Computed values

Sc6AsSe5 in C2/m | DFT-r2SCAN | London magnetic penetration depth of the defect-free crystal (r2SCAN plus any SOC correction) 63 nm | intrinsic coherence length ξ<sub>0</sub> (r²SCAN, SOC-corrected where applicable) 1257 nm | λ × mean-squared phonon energy from r2SCAN (SOC correction included, if any) 156 meV² | Allen-Dynes logarithmic average frequency ω<sub>ln</sub> (r2SCAN, any SOC correction included) 17.5 meV | defect-free depairing current density j<sub>dp</sub> 2.05 MA/cm²
Na6TeO6 in P21/c | DFT-r2SCAN | average volume per atom 12.9 A^3/atom
Ag<sub>4</sub>CdIn in F-43m, (331) surface plane | DFT-r2SCAN (remark: perhaps lowered by a distortion) | surface energy γ 0.68 J m-2
Ag<sub>2</sub>SiP<sub>2</sub> in I-42d | DFT-r2SCAN | total magnetic moment per atom 0.00 μB/atom
Ti<sub>4</sub>CN<sub>3</sub> in Pm-3m, element: Ti | r²SCAN, harmonic | min ω<sub>opt</sub>(Γ) (r2SCAN, < 0 if imaginary) 278 cm⁻¹ | r2SCAN wavenumber of the highest optical mode at Γ excluding the non-analytical term 618 cm⁻¹ | lowest r2SCAN vibrational frequency among modes that double the unit cell (negative for an imaginary mode) 158 cm⁻¹ | frequency of the most unstable phonon mode from r2SCAN (negative, or 0 if all modes are stable) 0 cm⁻¹ | ω<sub>max</sub> (r2SCAN) 692 cm⁻¹ | average phonon frequency ⟨ω⟩ calculated with r2SCAN 409 cm⁻¹
Ta<sub>2</sub>Fe<sub>3</sub>Ge in R-3m, (02-21) surface plane | DFT-r2SCAN | electron work function 4.40 eV
NaAsS<sub>2</sub> in P2<sub>1</sub>/c | a photodiode's simulation (drift-diffusion, with HSE06's gap and AMSET on r²SCAN's bands) | bandwidth-efficiency product 0.00 GHz | quantum efficiency η at λ = 670 nm 0.00 %
TaRu<sub>3</sub> in Pm-3m, (211) surface plane | DFT-r2SCAN | electron work function 4.42 eV
KAlO2 in Fd-3m | DFT-r2SCAN | D<sub>calc</sub> 2.56 g/cm3 | formation energy ΔE<sub>cp</sub> relative to the most competing phases 80 meV atom⁻¹ | atomisation energy per atom 5.26 eV atom⁻¹
ordered W<sub>0.875</sub>Mo<sub>0.125</sub>Se<sub>2</sub> in P-6m2 | G0W0 with spin-orbit coupling | calculated band-gap energy 1.33 eV
Ti2SiC in P63/mmc | DFT-r2SCAN | line resistivity at 8 nm linewidth and 300 K (square cross-section, r2SCAN with any spin-orbit coupling correction) 26.3 micro-ohm cm | τ<sub>Drude</sub> (300 K, r2SCAN, SOC-corrected where applicable) 12.3 fs | ρ<sub>ph</sub>(77 K) from Ziman's formula (r2SCAN, with any SOC correction) 1.92 micro-ohm cm | ω<sub>p</sub> (r2SCAN + SOC correction, if any) 4.74 eV | d ln ρ<sub>e</sub>-ph/dT at T = 300 K (r2SCAN, SOC-corrected where applicable) 0.413 % per K | maximum-to-minimum directional resistivity ratio from r2SCAN with any spin-orbit coupling correction 1.11
TeF6 in Pnma | r²SCAN+rVV10 | total magnetic moment per atom 0.00 μB/atom